First-principles data

[DFT-PBE] orthorhombic In₂AlSbAs₂ (Imm2, orthorhombic) (remark: without LO-TO splitting): highest zone-center phonon = 318 cm⁻¹